Computed values

[HSE06 on r2SCAN geometries] amorphous indium gallium oxide with an atomic In:Ga ratio of 1:5, O atom (bonded to 3 Ga; 1.76 Å from the defect) at interstitial H (charge -1; as a hydroxyl; nearest metals Ga at 2.3 Å, Ga at 2.5 Å, Ga at 2.6 Å, Ga at 2.7 Å and Ga at 2.7 Å) (remark: such values missed their lab check; a learned potential made the glass; metals trap two of the electrons, and in HSE06 such forms are almost never as stable as charge +1; includes a lasting rearrangement of the glass): quadrupole coupling C_Q of ¹⁷O = 3.53 MHz
[r2SCAN] amorphous oxide with a metal composition of In:Ga:Zn = 3:2:1, O atom (bonded to 2 In, 1 Ga and 1 Zn; 3.88 Å from the defect) at an O vacancy holding two H (charge +2; as one H on metal and a hydroxyl; the missing O was bonded to 2 In, 1 Ga and 1 Zn; nearest metals Zn at 1.8 Å, Ga at 1.9 Å, In at 2.8 Å, In at 2.8 Å and In at 3.2 Å) (remark: such values missed their lab check; a learned potential made the glass): quadrupole coupling C_Q of ¹⁷O = 2.57 MHz, field-gradient asymmetry η = 0.86
[LAK on r2SCAN geometries] amorphous oxide with a metal composition of In:Ga:Zn = 1:3:6, O atom (bonded to 2 Ga and 2 Zn; to 1 Ga and 2 Zn without the defect; 3.80 Å from the defect) at an O vacancy with one H 3.6 Å away (charge -1; as H on metal; the missing O was bonded to 4 Zn; the metals nearest to the vacant site are Zn at 1.6 Å, In at 1.6 Å, Zn at 1.9 Å, Zn at 3.3 Å and Zn at 3.5 Å) (remark: such values missed their lab check; a learned potential made the glass; metals trap two of the electrons, and in HSE06 such forms are almost never as stable as charge +1): quadrupole coupling C_Q of ¹⁷O = 1.71 MHz
[r2SCAN] amorphous oxide with a metal composition of In:Ga:Zn = 1:4:1, O atom (bonded to 1 In and 2 Ga at 1.83 to 2.13 Å), defect-free, melt-quenched sample 5 (remark: such values missed their lab check; a learned potential made the glass): quadrupole coupling C_Q of ¹⁷O = 6.47 MHz, field-gradient asymmetry η = 0.08
[LAK on r2SCAN geometries] amorphous oxide with a metal composition of In:Ga:Zn = 2:1:3, O atom (bonded to 1 In, 1 Ga and 1 Zn; 3.21 Å from the defect) at an O vacancy holding one H (charge -1; as H on metal; the missing O was bonded to 1 Ga and 3 Zn; nearest metals Ga at 1.8 Å, Zn at 1.9 Å, Zn at 2.5 Å, Zn at 2.9 Å and Zn at 3.3 Å) (remark: such values missed their lab check; a learned potential made the glass; it may ionize in a larger cell; metals trap two of the electrons, and in HSE06 such forms are almost never as stable as charge +1): quadrupole coupling C_Q of ¹⁷O = 4.76 MHz
[HSE06 on r2SCAN geometries] amorphous oxide with a metal composition of In:Ga:Zn = 1:2:1, O atom (bonded to 2 Ga and 1 Zn at 1.82 to 1.96 Å), defect-free, melt-quenched sample 5 (remark: such values missed their lab check; a learned potential made the glass; the sign means little, as η is near 1): quadrupole coupling C_Q of ¹⁷O = -4.43 MHz
[r2SCAN] amorphous oxide with a metal composition of In:Ga:Zn = 3:1:2, O atom (bonded to 2 In and 1 Zn; 3.04 Å from the defect) at an O vacancy (charge +2; the missing O was bonded to 2 In, 1 Ga and 1 Zn; nearest metals In at 1.9 Å, Ga at 2.0 Å, In at 2.6 Å, In at 2.9 Å and Zn at 3.2 Å) (remark: such values missed their lab check; a learned potential made the glass; includes a lasting rearrangement of the glass): quadrupole coupling C_Q of ¹⁷O = 4.29 MHz, field-gradient asymmetry η = 0.12
[LAK on r2SCAN geometries] amorphous oxide with a metal composition of In:Ga:Zn = 5:1:6, O atom (bonded to 3 In and 1 Zn; 3.53 Å from the defect) at an O vacancy with one H 2.7 Å away (charge -1; as H on metal; the missing O was bonded to 1 In, 1 Ga and 1 Zn; the metals nearest to the vacant site are Ga at 1.6 Å, Zn at 1.7 Å, In at 2.3 Å, Zn at 3.2 Å and Zn at 3.7 Å) (remark: such values missed their lab check; a learned potential made the glass; it may ionize in a larger cell; metals trap two of the electrons, and in HSE06 such forms are almost never as stable as charge +1): quadrupole coupling C_Q of ¹⁷O = 2.93 MHz
[r2SCAN] amorphous Ga-Zn oxide (Ga:Zn = 1:2), O atom (bonded to 2 Ga and 1 Zn; 3.45 Å from the defect) at an O vacancy (charge +2; the missing O was bonded to 1 Ga and 2 Zn; nearest metals Ga at 1.9 Å, Zn at 2.6 Å, Zn at 3.0 Å, Ga at 3.0 Å and Zn at 3.6 Å) (remark: such values missed their lab check; a learned potential made the glass): quadrupole coupling C_Q of ¹⁷O = 4.44 MHz, field-gradient asymmetry η = 0.46
[LAK on r2SCAN geometries] a-InGaZnO₄ (cooling rate 3 K/ps), O atom (bonded to 1 In, 1 Ga and 1 Zn; 3.15 Å from the defect) at an O vacancy (charge 0; the missing O was bonded to 1 In, 1 Ga and 1 Zn; nearest metals Ga at 1.6 Å, Zn at 1.6 Å, In at 1.9 Å, Ga at 3.5 Å and Ga at 3.6 Å) (remark: such values missed their lab check; a learned potential made the glass): quadrupole coupling C_Q of ¹⁷O = 3.52 MHz
[HSE06 on r2SCAN geometries] amorphous oxide with a metal composition of In:Ga:Zn = 4:1:1, O atom (bonded to 2 In and 1 Ga; 3.14 Å from the defect) at interstitial H (charge -1; as H on metal; nearest metals In at 1.8 Å, In at 2.1 Å, Zn at 3.0 Å, In at 3.1 Å and In at 3.4 Å) (remark: such values missed their lab check; a learned potential made the glass; usually not the lowest form at this charge): quadrupole coupling C_Q of ¹⁷O = 3.79 MHz
[r2SCAN] amorphous gallium zinc oxide with an atomic Ga:Zn ratio of 1:1, O atom (bonded to 1 Ga and 2 Zn; to 2 Ga and 2 Zn without the defect; 3.69 Å from the defect) at interstitial H (charge +1; as a hydroxyl; nearest metals Ga at 2.3 Å, Ga at 2.3 Å, Zn at 2.4 Å, Ga at 2.7 Å and Zn at 3.0 Å) (remark: such values missed their lab check; a learned potential made the glass; includes a lasting rearrangement of the glass): quadrupole coupling C_Q of ¹⁷O = -4.17 MHz, field-gradient asymmetry η = 0.55
[r2SCAN] amorphous oxide with a metal composition of In:Ga:Zn = 1:1:4, O atom (bonded to 4 Zn; 3.08 Å from the defect) at interstitial H (charge -1; as H on metal; nearest metals Zn at 1.6 Å, Ga at 2.2 Å, Ga at 2.6 Å, Ga at 3.0 Å and Zn at 3.1 Å) (remark: such values missed their lab check; a learned potential made the glass; usually not the lowest form at this charge; includes a lasting rearrangement of the glass): quadrupole coupling C_Q of ¹⁷O = -2.37 MHz, field-gradient asymmetry η = 0.55
[HSE06 on r2SCAN geometries] amorphous In-Ga oxide (In:Ga = 1:2), O atom (bonded to 2 In and 1 Ga; 3.76 Å from the defect) at an O vacancy (charge 0; the missing O was bonded to 2 In and 2 Ga; nearest metals Ga at 1.5 Å, In at 1.8 Å, In at 2.2 Å, Ga at 2.5 Å and Ga at 3.7 Å) (remark: such values missed their lab check; a learned potential made the glass): quadrupole coupling C_Q of ¹⁷O = 6.24 MHz
[LAK on r2SCAN geometries] amorphous In-Zn oxide (In:Zn = 1:2), O atom (bonded to 1 In and 3 Zn; 2.79 Å from the defect) at an O vacancy (charge +2; the missing O was bonded to 1 In and 3 Zn; nearest metals Zn at 1.6 Å, Zn at 2.2 Å, Zn at 2.2 Å, In at 3.2 Å and In at 3.3 Å) (remark: such values missed their lab check; a learned potential made the glass; includes a lasting rearrangement of the glass): quadrupole coupling C_Q of ¹⁷O = -2.27 MHz
[r2SCAN] amorphous Ga-Zn oxide (Ga:Zn = 5:1), O atom (bonded to 3 Ga; 2.94 Å from the defect) at interstitial H (charge -1; as a hydroxyl; nearest metals Ga at 2.4 Å, Ga at 2.5 Å, Ga at 2.6 Å, Ga at 3.1 Å and Ga at 3.2 Å) (remark: such values missed their lab check; a learned potential made the glass; metals trap two of the electrons; includes a lasting rearrangement of the glass): quadrupole coupling C_Q of ¹⁷O = 4.77 MHz, field-gradient asymmetry η = 0.37
[HSE06 on r2SCAN geometries] amorphous gallium zinc oxide with an atomic Ga:Zn ratio of 2:1, O atom (bonded to 2 Ga and 1 Zn; 2.60 Å from the defect) at interstitial H (charge -1; as a hydroxyl; nearest metals Ga at 2.4 Å, Ga at 2.6 Å, Ga at 2.9 Å, Zn at 3.0 Å and Ga at 3.1 Å) (remark: such values missed their lab check; a learned potential made the glass; metals trap two of the electrons): quadrupole coupling C_Q of ¹⁷O = 5.30 MHz
[HSE06 on r2SCAN geometries] amorphous oxide with a metal composition of In:Ga:Zn = 10:1:1, O atom (bonded to 1 In and 3 Zn at 1.92 to 2.30 Å), defect-free, melt-quenched sample 5 (remark: such values missed their lab check; a learned potential made the glass): quadrupole coupling C_Q of ¹⁷O = -2.18 MHz
[r2SCAN] amorphous oxide with a metal composition of In:Ga:Zn = 1:3:2, O atom (bonded to 2 Ga and 1 Zn; 4.00 Å from the defect) at interstitial H (charge -1; as H on metal; nearest metals Zn at 1.6 Å, Ga at 1.9 Å, Ga at 2.7 Å, Zn at 2.7 Å and Zn at 3.6 Å) (remark: such values missed their lab check; a learned potential made the glass; usually not the lowest form at this charge): quadrupole coupling C_Q of ¹⁷O = 5.97 MHz, field-gradient asymmetry η = 0.42
[r2SCAN] amorphous oxide with a metal composition of In:Ga:Zn = 1:1:2, O atom (bonded to 1 Ga and 2 Zn; to 1 Ga and 3 Zn without the defect; 2.98 Å from the defect) at interstitial H (charge +1; as a hydroxyl; nearest metals Zn at 2.4 Å, Zn at 2.6 Å, Zn at 2.8 Å, Ga at 2.9 Å and In at 3.0 Å) (remark: such values missed their lab check; a learned potential made the glass; includes a lasting rearrangement of the glass): quadrupole coupling C_Q of ¹⁷O = 5.44 MHz, field-gradient asymmetry η = 0.39
[r2SCAN] amorphous oxide with a metal composition of In:Ga:Zn = 2:1:1, O atom (bonded to 2 In, 1 Ga and 1 Zn; 2.74 Å from the defect) at interstitial H (charge -1; as a hydroxyl; nearest metals Ga at 2.2 Å, Zn at 2.3 Å, In at 2.4 Å, In at 3.0 Å and In at 3.0 Å) (remark: such values missed their lab check; a learned potential made the glass; it may ionize in a larger cell; metals trap two of the electrons, and in HSE06 such forms are almost never as stable as charge +1): quadrupole coupling C_Q of ¹⁷O = -3.37 MHz, field-gradient asymmetry η = 0.21
[r2SCAN] amorphous indium zinc oxide with an atomic In:Zn ratio of 1:5, O atom (bonded to 1 In and 3 Zn; 2.96 Å from the defect) (the lower in coupling of 2 such) at an O vacancy (charge +2; the missing O was bonded to 2 In and 2 Zn; nearest metals Zn at 2.3 Å, Zn at 2.4 Å, In at 2.4 Å, In at 2.7 Å and Zn at 2.9 Å) (remark: such values missed their lab check; a learned potential made the glass): quadrupole coupling C_Q of ¹⁷O = -3.69 MHz, field-gradient asymmetry η = 0.43
[LAK on r2SCAN geometries] amorphous oxide with a metal composition of In:Ga:Zn = 2:3:1, O atom (bonded to 2 In and 1 Ga; 2.96 Å from the defect) at an O vacancy with one H 2.5 Å away (charge -1; as H on metal; the missing O was bonded to 2 In, 1 Ga and 1 Zn; the metals nearest to the vacant site are In at 1.6 Å, Ga at 1.7 Å, Zn at 2.3 Å, In at 2.6 Å and In at 3.5 Å) (remark: such values missed their lab check; a learned potential made the glass; metals trap two of the electrons, and in HSE06 such forms are almost never as stable as charge +1): quadrupole coupling C_Q of ¹⁷O = 4.60 MHz
[r2SCAN] amorphous In-Ga oxide (In:Ga = 3:1), O atom (bonded to 4 In; 3.51 Å from the defect) at interstitial H (charge +1; as a hydroxyl; nearest metals In at 2.5 Å, In at 2.7 Å, In at 2.9 Å, In at 3.0 Å and In at 3.1 Å) (remark: such values missed their lab check; a learned potential made the glass): quadrupole coupling C_Q of ¹⁷O = 1.90 MHz, field-gradient asymmetry η = 0.86